Simulation summary

Q: What does PET-OMat-S (machine-learned potential) give for ScTi4Ga5 (space group P4/mmm) (remark: without LO-TO splitting)?
A: The highest zone-center phonon is 254 cm⁻¹.